Simulation summary

Task: estimate the r2SCAN+rVV10 result for non-crystalline As$_{14}$Sb$_{16}$Se$_{70}$ (remark: a learned potential made the glass).
Answer: harmonic lattice specific heat C$_V$ at 100 K 0.216 J/(g K), harmonic lattice specific heat C$_V$ at 150 K 0.251 J/(g K), harmonic lattice specific heat C$_V$ at 200 K 0.267 J/(g K), harmonic lattice specific heat C$_V$ at 250 K 0.276 J/(g K), harmonic lattice specific heat C$_V$ at 300 K 0.281 J/(g K) and harmonic lattice specific heat C$_V$ at 400 K 0.286 J/(g K)

Q: What does DFT (r2SCAN) give for amorphous Fe90Nb5Ta5 (remark: a learned potential made the glass; some cells are partly ordered)?
A: The harmonic lattice specific heat C$_V$ at 100 K is 0.215 J/(g K), the harmonic lattice specific heat C$_V$ at 150 K is 0.289 J/(g K), the harmonic lattice specific heat C$_V$ at 200 K is 0.327 J/(g K), the harmonic lattice specific heat C$_V$ at 250 K is 0.347 J/(g K), the harmonic lattice specific heat C$_V$ at 300 K is 0.359 J/(g K) and the harmonic lattice specific heat C$_V$ at 400 K is 0.372 J/(g K).

Task: estimate the r2SCAN+rVV10 result for non-crystalline (HfO$_2$)$_{0.857}$(Lu$_2$O$_3$)$_{0.143}$ (remark: a learned potential made the glass).
Answer: harmonic lattice specific heat C$_V$ at 500 K 0.311 J/(g K) and harmonic lattice specific heat C$_V$ at 600 K 0.320 J/(g K)

Q: What does r2SCAN+rVV10 give for non-crystalline As$_5$Te$_{45}$Se$_{50}$ (remark: a learned potential made the glass)?
A: The harmonic lattice specific heat C$_V$ at 500 K is 0.245 J/(g K) and the harmonic lattice specific heat C$_V$ at 600 K is 0.246 J/(g K).

Task: estimate the DFT (r2SCAN) result for a-Ni$_{70}$Pd$_{30}$ (at.%) (remark: a learned potential made the glass; some cells are partly ordered).
Answer: harmonic lattice specific heat C$_V$ at 500 K 0.333 J/(g K) and harmonic lattice specific heat C$_V$ at 600 K 0.336 J/(g K)

Q: What does r2SCAN+rVV10 give for non-crystalline 70TeO$_2$-20WO$_3$-10La$_2$O$_3$ (mol%) (remark: a learned potential made the glass)?
A: The harmonic lattice specific heat C$_V$ at 500 K is 0.399 J/(g K) and the harmonic lattice specific heat C$_V$ at 600 K is 0.412 J/(g K).

Task: estimate the r2SCAN+rVV10 result for amorphous Ge6S50Te44 (remark: a learned potential made the glass).
Answer: harmonic lattice specific heat C$_V$ at 100 K 0.217 J/(g K), harmonic lattice specific heat C$_V$ at 150 K 0.258 J/(g K), harmonic lattice specific heat C$_V$ at 200 K 0.281 J/(g K), harmonic lattice specific heat C$_V$ at 250 K 0.295 J/(g K), harmonic lattice specific heat C$_V$ at 300 K 0.303 J/(g K) and harmonic lattice specific heat C$_V$ at 400 K 0.312 J/(g K)

Q: What does r2SCAN+rVV10 give for non-crystalline Al$_{0.43}$Mg$_{0.23}$Si$_{0.18}$B$_{0.16}$O$_{0.633}$N$_{0.561}$ (remark: a learned potential made the glass)?
A: The harmonic lattice specific heat C$_V$ at 500 K is 1.05 J/(g K) and the harmonic lattice specific heat C$_V$ at 600 K is 1.11 J/(g K).

Q: What does r2SCAN+rVV10 give for non-crystalline Ge$_6$Se$_{94}$ (remark: a learned potential made the glass)?
A: The harmonic lattice specific heat C$_V$ at 500 K is 0.312 J/(g K) and the harmonic lattice specific heat C$_V$ at 600 K is 0.313 J/(g K).

Task: estimate the r2SCAN+rVV10 result for non-crystalline (HfO$_2$)$_{0.942}$(Al$_2$O$_3$)$_{0.058}$ (remark: a learned potential made the glass).
Answer: harmonic lattice specific heat C$_V$ at 100 K 0.119 J/(g K), harmonic lattice specific heat C$_V$ at 150 K 0.176 J/(g K), harmonic lattice specific heat C$_V$ at 200 K 0.223 J/(g K), harmonic lattice specific heat C$_V$ at 250 K 0.258 J/(g K), harmonic lattice specific heat C$_V$ at 300 K 0.284 J/(g K) and harmonic lattice specific heat C$_V$ at 400 K 0.318 J/(g K)

Q: What does DFT (r2SCAN) give for amorphous Ta77Si23 (remark: a learned potential made the glass)?
A: The harmonic lattice specific heat C$_V$ at 100 K is 0.109 J/(g K), the harmonic lattice specific heat C$_V$ at 150 K is 0.133 J/(g K), the harmonic lattice specific heat C$_V$ at 200 K is 0.146 J/(g K), the harmonic lattice specific heat C$_V$ at 250 K is 0.154 J/(g K), the harmonic lattice specific heat C$_V$ at 300 K is 0.159 J/(g K) and the harmonic lattice specific heat C$_V$ at 400 K is 0.164 J/(g K).

Q: What does r2SCAN+rVV10 give for non-crystalline (Bi$_2$O$_3$)$_{0.408}$(PbO)$_{0.592}$ (remark: a learned potential made the glass)?
A: The harmonic lattice specific heat C$_V$ at 500 K is 0.235 J/(g K) and the harmonic lattice specific heat C$_V$ at 600 K is 0.239 J/(g K).

Task: estimate the r2SCAN+rVV10 result for non-crystalline (ZnO)$_{0.698}$(GeO$_2$)$_{0.26}$(In$_2$O$_3$)$_{0.042}$ (remark: a learned potential made the glass).
Answer: harmonic lattice specific heat C$_V$ at 500 K 0.558 J/(g K) and harmonic lattice specific heat C$_V$ at 600 K 0.576 J/(g K)

Task: estimate the DFT (r2SCAN) result for amorphous Co82Hf18 (remark: a learned potential made the glass; some cells are partly ordered).
Answer: harmonic lattice specific heat C$_V$ at 100 K 0.188 J/(g K), harmonic lattice specific heat C$_V$ at 150 K 0.242 J/(g K), harmonic lattice specific heat C$_V$ at 200 K 0.268 J/(g K), harmonic lattice specific heat C$_V$ at 250 K 0.282 J/(g K), harmonic lattice specific heat C$_V$ at 300 K 0.290 J/(g K) and harmonic lattice specific heat C$_V$ at 400 K 0.298 J/(g K)

Task: estimate the r2SCAN+rVV10 result for non-crystalline (ZnO)$_{0.555}$(SnO$_2$)$_{0.398}$(Ga$_2$O$_3$)$_{0.047}$ (remark: a learned potential made the glass).
Answer: harmonic lattice specific heat C$_V$ at 500 K 0.502 J/(g K) and harmonic lattice specific heat C$_V$ at 600 K 0.517 J/(g K)

Q: What does r2SCAN+rVV10 give for non-crystalline 58.1CaO-27.1Al$_2$O$_3$-7.9SiO$_2$-6.9MgO (mol%) (remark: a learned potential made the glass)?
A: The harmonic lattice specific heat C$_V$ at 100 K is 0.289 J/(g K), the harmonic lattice specific heat C$_V$ at 150 K is 0.454 J/(g K), the harmonic lattice specific heat C$_V$ at 200 K is 0.583 J/(g K), the harmonic lattice specific heat C$_V$ at 250 K is 0.683 J/(g K), the harmonic lattice specific heat C$_V$ at 300 K is 0.759 J/(g K) and the harmonic lattice specific heat C$_V$ at 400 K is 0.861 J/(g K).

Q: What does r2SCAN+rVV10 give for non-crystalline Ge$_{30}$Te$_9$Se$_{61}$ (remark: a learned potential made the glass)?
A: The harmonic lattice specific heat C$_V$ at 100 K is 0.208 J/(g K), the harmonic lattice specific heat C$_V$ at 150 K is 0.250 J/(g K), the harmonic lattice specific heat C$_V$ at 200 K is 0.271 J/(g K), the harmonic lattice specific heat C$_V$ at 250 K is 0.282 J/(g K), the harmonic lattice specific heat C$_V$ at 300 K is 0.289 J/(g K) and the harmonic lattice specific heat C$_V$ at 400 K is 0.296 J/(g K).

Task: estimate the r2SCAN+rVV10 result for non-crystalline (ZrO$_2$)$_{0.61}$(SrO)$_{0.39}$ (remark: a learned potential made the glass).
Answer: harmonic lattice specific heat C$_V$ at 100 K 0.202 J/(g K), harmonic lattice specific heat C$_V$ at 150 K 0.296 J/(g K), harmonic lattice specific heat C$_V$ at 200 K 0.365 J/(g K), harmonic lattice specific heat C$_V$ at 250 K 0.414 J/(g K), harmonic lattice specific heat C$_V$ at 300 K 0.448 J/(g K) and harmonic lattice specific heat C$_V$ at 400 K 0.491 J/(g K)

Task: estimate the r2SCAN+rVV10 result for non-crystalline Al$_{0.82}$Si$_{0.18}$O$_{0.636}$N$_{0.636}$ (remark: a learned potential made the glass).
Answer: harmonic lattice specific heat C$_V$ at 100 K 0.198 J/(g K), harmonic lattice specific heat C$_V$ at 150 K 0.367 J/(g K), harmonic lattice specific heat C$_V$ at 200 K 0.522 J/(g K), harmonic lattice specific heat C$_V$ at 250 K 0.652 J/(g K), harmonic lattice specific heat C$_V$ at 300 K 0.758 J/(g K) and harmonic lattice specific heat C$_V$ at 400 K 0.907 J/(g K)

Q: What does r2SCAN+rVV10 give for non-crystalline Si$_{10}$C$_{58}$H$_{32}$ (at.%, mass density 2.470 g cm⁻³) (remark: a learned potential made the glass; the glass is under strong stress)?
A: The harmonic lattice specific heat C$_V$ at 100 K is 0.165 J/(g K), the harmonic lattice specific heat C$_V$ at 150 K is 0.328 J/(g K), the harmonic lattice specific heat C$_V$ at 200 K is 0.498 J/(g K), the harmonic lattice specific heat C$_V$ at 250 K is 0.667 J/(g K), the harmonic lattice specific heat C$_V$ at 300 K is 0.832 J/(g K) and the harmonic lattice specific heat C$_V$ at 400 K is 1.13 J/(g K).

Q: What does DFT (r2SCAN) give for a-Fe$_{59}$Co$_{21}$P$_{20}$ (remark: a learned potential made the glass)?
A: The harmonic lattice specific heat C$_V$ at 500 K is 0.467 J/(g K) and the harmonic lattice specific heat C$_V$ at 600 K is 0.473 J/(g K).

Task: estimate the r2SCAN+rVV10 result for amorphous Sb53Ge14Se33 (remark: a learned potential made the glass).
Answer: harmonic lattice specific heat C$_V$ at 100 K 0.190 J/(g K), harmonic lattice specific heat C$_V$ at 150 K 0.218 J/(g K), harmonic lattice specific heat C$_V$ at 200 K 0.230 J/(g K), harmonic lattice specific heat C$_V$ at 250 K 0.236 J/(g K), harmonic lattice specific heat C$_V$ at 300 K 0.239 J/(g K) and harmonic lattice specific heat C$_V$ at 400 K 0.243 J/(g K)

Q: What does DFT (r2SCAN) give for a-Co$_{65}$Zr$_{20}$B$_{15}$ (remark: a learned potential made the glass)?
A: The harmonic lattice specific heat C$_V$ at 500 K is 0.408 J/(g K) and the harmonic lattice specific heat C$_V$ at 600 K is 0.414 J/(g K).

Task: estimate the r2SCAN+rVV10 result for non-crystalline (SnO$_2$)$_{0.548}$(In$_2$O$_3$)$_{0.143}$(GeO$_2$)$_{0.262}$(Al$_2$O$_3$)$_{0.048}$ (remark: a learned potential made the glass).
Answer: harmonic lattice specific heat C$_V$ at 100 K 0.168 J/(g K), harmonic lattice specific heat C$_V$ at 150 K 0.251 J/(g K), harmonic lattice specific heat C$_V$ at 200 K 0.316 J/(g K), harmonic lattice specific heat C$_V$ at 250 K 0.366 J/(g K), harmonic lattice specific heat C$_V$ at 300 K 0.404 J/(g K) and harmonic lattice specific heat C$_V$ at 400 K 0.453 J/(g K)